Calculated properties

Task: estimate the HSE06+D3 result for C2F4 (tetrafluoroethene) (space group P21/c, no. 14) (at 2 gigapascals).
Answer: lattice constant a 4.348 Å, b-axis length 5.858 Å, cell parameter along the c axis 6.106 Å, mass per unit volume 2.434 g/cm^3, ⟨dNN⟩ 1.316 Å and shortest C nearest-neighbour distance 1.314 Å

Task: estimate the r2SCAN result for YCuSi (space group P4/nmm) (at 3 GPa).
Answer: lattice constant a 4.047 Å, cell parameter along the c axis 6.529 Å, mass per unit volume 5.608 g/cm^3, ⟨dNN⟩ 2.618 Å, shortest Si nearest-neighbour distance 2.478 Å and longest center-to-vertex distance in the Si coordination polyhedron 2.478 Å

Q: What does r2SCAN give for HfTi2Si3 (space group C2)?
A: The lattice constant a is 8.114 Å, the b-axis length is 9.520 Å, the cell parameter along the c axis is 5.113 Å, the mass per unit volume is 6.386 g/cm^3, the ⟨dNN⟩ is 2.489 Å and the β (conventional cell) is 109.3 degrees.

Q: What does r2SCAN give for LaLuCu2O5 (space group Cm, no. 8) (uniaxial [010] strain of +2.4%)?
A: The lattice constant a is 12.63 Å, the b-axis length is 4.044 Å, the cell parameter along the c axis is 4.922 Å, the mass per unit volume is 7.385 g/cm^3, the ⟨dNN⟩ is 1.998 Å and the shortest Lu nearest-neighbour distance is 2.207 Å.